Simulation summary

We ran DFT-r2SCAN on interstitial H in amorphous In2O3 (in cells of 150 atoms) (charge -1, as a hydroxyl whose O is bonded to In at 2.18 Å, In at 2.23 Å, In at 2.24 Å, with the next O 1.62 Å from H) (remark: a learned potential made the glass; this method's wavenumbers just missed their lab check) and found that its harmonic O–H stretch wavenumber is 3289 cm-1, its O–H distance is 0.984 angstrom and its QTAIM charge of H is 0.58 e.